DFT results

Formula; Space group; System; Functional; Remark; Critical engineering shear strain at the stress peak [%]
AuSn; P63/mmc; NiAs-type structure, in shear on (0001) along [1-100], other stresses relaxed; r2SCAN; not checked against measurements; 13